formula  space group  case  functional  remark  result
gaseous Rh(OMe)2⁺  -  singlet, rearranged, cation of: dimethoxorhodium  ωB97X-D3(BJ)  -  Hirshfeld charge on Rh 0.55 e
3R-indium(II) selenide  -  nitrogen in an interstitial position  HSE  a lower state may be missing; a charge may not be stable; this method missed its lab check  (+/0) thermodynamic transition level above the valence band edge 0.03 eV; donor ionization energy (+/0) 1.13 eV
gaseous SiH(OH)3  -  -  ωB97X-D3(BJ)  -  permanent dipole moment 1.63 D
indium gallium zinc oxide (InGaZnO4)  P2/m  phosphorus atom occupying an oxygen lattice site, with its cations ordered, on the O site with 3 In + 1 Zn neighbours at a mean 2.12 Å, net spin 1 μB at charge +4 and 0 μB at charge +3  r²SCAN + one-dimensional multiphonon theory with HSE06 coupling  it has rearranged away from the named sites; one charge is never the lowest (negative U); an unsure charge correction; one vibration describes it poorly; from an extrapolated curve; near or past the s-wave limit, so it only shows fast capture; such values missed their lab check badly, and real capture can be far faster  direct NMP electron capture cross section, 300 K, charge state +4 2.2e-11 cm²
anatase TiO2:Ta,N (2 Ta replacing Ti, 2 N replacing O, 8-formula-unit cell)  -  lowest arrangement found, stress-free, space group P2221  DD-PBE0 on r²SCAN+rVV10 geometries  not checked against measurements  theoretical bandgap 2.28 eV
perovskite SrTiO3 with 1 Sr replaced by Ba in a supercell of 4 formula units  -  (111) film at +2% biaxial strain, space group Pm, pseudocubic axes a ≤ b ≤ c, single domain at 0 K and fixed strain  GGA-PBEsol  the same calculation in r2SCAN+rVV10 missed its lab check; for one orientation of the dopants; the cell is polar, so this may be a frozen ferroelectric's response; omits the quantum motion that keeps real SrTiO3 non-polar  cross-plane relative permittivity ε_r from the D–E chord between ±1 MV/cm 72.7; field-induced polarization perpendicular to the film at 1 MV/cm, for the stiffer field polarity 6.18 μC cm⁻²; ESD (1 MV/cm, field normal to film, stiffer sense) 3.11 J/cm³
a-Si3N4 with 4.3 NH2/nm² and 4.3 NH/nm²  -  reaction [C5H9O2]* + HfCl4 → Cl* + [C5H9O2]HfCl3 at a full inhibitor layer of pivalic acid (bound by tBuCOOH + NH2* → C5H9O2* + NH3; 3.4 per nm²), 1.16 nm² cell, gas at 10 Pa  transition-state theory on optB88-vdW//r²SCAN+rVV10  not checked against measurements; from a constrained structure, not a true saddle; its edge-sharing tetrahedra may be unusually reactive; one patch of a glass that a learned potential made; the final products' energy is unknown; the slab has a lower form; with estimated vibrations  log10 of the site-normalised net rate (s⁻¹) at 150 °C, parallel reactions not considered -40.9; log10 of the site-normalised net rate (s⁻¹) at 250 °C, parallel reactions not considered -33.4; log10 of the site-normalised net rate (s⁻¹) at 350 °C, parallel reactions not considered -28.3
zinc-blende cadmium monosulfide  F-43m  phosphorus atom occupying a sulfur lattice site, in the growth that favours it most, with chemical potentials relative to the elements of -0.27 eV for P and -1.54 eV for S  r²SCAN with HSE06 band edges  not checked against measurements  formation energy (charge +2, Fermi level at VBM) 0.59 eV; formation energy (charge +1, Fermi level at VBM) 0.94 eV; formation energy (charge -1, Fermi level at VBM) 2.27 eV; midgap formation energy 1.22 eV
clean Cu(111)  -  reaction Zr(NMe2)4 → Zr(NMe2)3* + NMe2* (Zr(NMe2)4 = tetrakis(dimethylamido)zirconium) at a full inhibitor layer of acetic acid (bound by AcOH → C2H3O2* + ½ H2; 6.7 per nm²), less one molecule per cell,, 1.48 nm² cell  rev-vdW-DF2//r²SCAN+rVV10  not checked against measurements; a higher saddle may lie on the way; the inhibitors move aside, over an unknown barrier; the top may be a constrained point on the way into the layer  apparent barrier (transition state vs. separated reactants) -0.37 eV; E_a from the adsorbed state 0.24 eV; E_TS(inhibited) − E_TS(uninhibited), each at its best site 0.49 eV
gas-phase silylation TS for Si(OCH3)4 + Si2H6 → CH3OSi(OCH3)(SiH3)OCH3 + SiH3OCH3  -  singlet path  ωB97X-D3(BJ)  -  unsigned imaginary frequency ν_i 150 cm⁻¹; Si···Si separation in the additional bonding interaction between the two reactants 2.90 Å; Si–Si Mayer bond order (additional bond between the reactants) 0.15; q_Hirshfeld (first reactant fragment) 0.17 e
the reaction CHCHCCCH* → CHCHC* + CHC* on Co/Si-terminated CoSi(100)  -  -  r²SCAN+rVV10//rev-vdW-DF2  not checked against measurements; the slab's lower magnetic state isn't used  reaction energy with each species adsorbed separately 0.73 eV
3-hexyne adsorbed on bare Cu2O(111)  -  coverage 0.81 per nm², intact  r²SCAN+rVV10  the surface is metastable, as it has a lower form; a bond of the surface opens  q_ads (Bader, net) 0.23 e; adsorbate-induced shift of the vacuum level -0.59 eV
aqueous complexation of [Mn(H2O)6]²⁺ by C2H7NO yielding [Mn(C2H7NO)(H2O)4]²⁺ + 2 H2O  -  ligand, in any protonation state: ethanolamine  ωB97M-V/C-PCM//B3LYP-D4 with no outer waters  the same calculation in ωB97M-V/SMD missed its lab check  log10 of the complex formation constant at 25 °C 6.4
sphalerite zinc telluride  -  silicon in an interstitial position, with the pure elements as reservoirs  r²SCAN+rVV10 with HSE06 band edges  a lower state may be missing; not checked against measurements  midgap formation energy 4.00 eV; q minimizing the formation energy E_f(q) at E_F = E_g/2 above the VBM 0.00 e
wz-GaN:Zn,Nb with 25% Zn and 12.5% Nb as percentages of all cation sites  -  stress-free, one quasi-random Ga30Zn12Nb6N48 cell  HSE  this method missed its lab check  theoretical bandgap (counting any defect levels) 2.08 eV
bare, unpassivated (110) NiAl  -  surface Ni atom (bonded to 6 Al and 4 Ni, and to Ga of the adsorbate; 0.2 Å below the adsorbate-free surface's top heavy atom) beside intact adsorbed GaEt3, coverage 1.08 per nm²  RPBE ΔSCF on r²SCAN+rVV10 geometries  its lab check passed, but had no case like this; at best metastable, as a reacted form is lower  E_B(Ni 2p3/2) (E_F = 0, calibrated to one experimental line) 852.85 eV; Ni 2p3/2 CLS relative to the substrate component -0.02 eV
freestanding HfO2 membrane with (100) faces and 6 cation layers, derived from the polar oIII polymorph (Pca2_1)  -  polar axis c, 1×2 cell, bare, doped with 2 Gd for Hf and 1 O vacancy per 51 Å² cell, dopants in the second cation layer  r²SCAN+rVV10  not checked against measurements; the k-mesh can miss a band edge; 4f levels left out  ionization energy of the surface near the dopants 7.12 eV; ionization energy I of the face farther from the dopants 7.67 eV; E_EA at the dopant-side face 3.20 eV; electron affinity (EA) at the face farther from the dopants 3.75 eV; theoretical bandgap (counting any surface states) 3.92 eV
gaseous ZnCl2(AsH3)⁺  -  doublet, in loosely held pieces, cation of: (arsine)dichlorozinc  ωB97X-D3(BJ)  DFT may falsely share the charge between the ion's pieces  Hirshfeld charge on Zn 0.63 e; lowest Hirshfeld (stockholder) charge at any one chlorine centre -0.20 e; most positive Hirshfeld charge on a single Cl atom -0.10 e; Hirshfeld spin on Zn 0.01; lowest integrated spin density on a single Cl atom (Hirshfeld partitioning) 0.00; maximum Hirshfeld spin population ρ_s(Cl) 0.23
gas-phase dissociative electron attachment e⁻ + nPrCHO → CH2CH2CHO⁻ + CH3  -  parent molecule: butanal  r²SCAN-D4//ωB97X-D3(BJ)  not checked against measurements  E_th (thermochemical, 0 K) 2.74 eV
MgF2 (110) surface  -  reaction Mg(hfac)2* → Mg vacancy + Mg(hfac)2(g) at a top Mg atom (originally bonded to 5 F), 1.58 nm² cell  r²SCAN+rVV10  not checked against measurements; a state may be metastable  energy cost of releasing the etch product from the surface into the gas phase 4.53 eV
ZB gallium monoarsenide  -  potassium atom occupying a gallium lattice site  DD-RSH-CAM  a further charge may be stable  maximum stable charge state, q_max 0.00 e; lowest stable charge state q -2 e
a free-standing (100) film of 6 cation layers cut from brookite (Pbca) TiO2  -  indexed on a 9.2 × 5.4 × 5.1 Å cell, with 1 × (O replaced by 2 F) on each face per 28 Å² cell  r²SCAN+rVV10  not checked against measurements  surface stress component parallel to the 5.12 Å lattice vector (positive = tensile) -2.09 N/m; surface stress σ_s perpendicular to the 5.12 Å cell vector (negative if compressive) -0.94 N/m; shear surface stress abs(f_12) (axis 1 along the 5.12 Å lattice vector) 0.00 N/m
gas-phase DEA reaction CoF(NH2) + e⁻ → Co(NH2)⁻ + F  -  -  B2GP-PLYP-D3(BJ)//ωB97X-D3(BJ)  not checked against measurements  E_th (thermochemical, 0 K) 4.60 eV
(0001)-oriented α-Al2O3 with a hydroxylated surface (15.3 bridging OH sites/nm²)  -  band of the O-H stretch of OH bonded to two Al (mixed with the O-H stretch of weakly hydrogen-bonded OH bonded to two Al; one mode per cell) at the reacting site after the step O-H* + SiH2Cl2 → O-SiH2Cl* + HCl, 1.4 nm² cell  r²SCAN+rVV10  not checked against measurements; the product may have lower forms  absolute IR intensity A per cell (E-field perpendicular to the surface) 0.2 km/mol